DFT results

With PBEsol+SOC, we obtain for UCuSn in P63/mmc a net magnetization of 0.7 Bohr magnetons per atom.
With DFT-r2SCAN, we obtain for a sheet of Sn3S4Se2 (remark: doubtful) an effective mass of electrons of 0.36 mₑ.
With DFT (LDA), we obtain for Cu2SiS3 in Cm (remark: doubtful: it includes the strain energy of another functional's geometry) a formation energy per atom of -0.5 eV per atom.
With DFT-PBEsol, we obtain for Mn1 Mo1 Nb1 V1 in P4_2/mmc, tetragonal (cell parameters taken from VWMoMn) an avg. NN distance rNN of 2.607 Å and a mean distance d_avg of the 8 nearest atoms from the Nb site of 2.607 Å.
Calculations on KSc2NbO6 in C2/m with r2SCAN50 yield a theoretical minimum direct energy gap of 8.388 eV.
Calculations on C6H5FN2 in P-1, triclinic (at 1.5 GPa) with r2SCAN+D4 (remark: doubtful) yield an effective mass of electrons of 5.81 mₑ.
With HISS, we obtain for C10H6Al2F4N4 in C2/m, monoclinic an effective mass of electrons of 2.68 mₑ.
Calculations on Ni1 Ti2 W3 in C2, monoclinic (at 8 GPa) with AM05 yield an electronic DOS in a window of about ±0.2 eV centered on the Fermi energy of 0.934 states/eV per atom.
With GFN1-xTB (tight binding), we obtain for Pb3ZnSe4 in R-3m a volume of 25 Å³ per atom.
Calculations on Cd3 S2 Te1 in Cm, monoclinic (ordered variant in Cm) with DFT-r2SCAN yield an energy relative to the ordered Imm2 structure of 0.000 meV/atom.
Calculations on Ca1 In2 Po4 in I422, tetragonal with DFT-HSE06 yield a theoretical minimum direct energy gap of 0.981 eV.
Calculations on RaMn2Bi2 in I4/mmm with MS-PBEl (remark: not the ground state) yield a net magnetization of 1.7 Bohr magnetons per atom.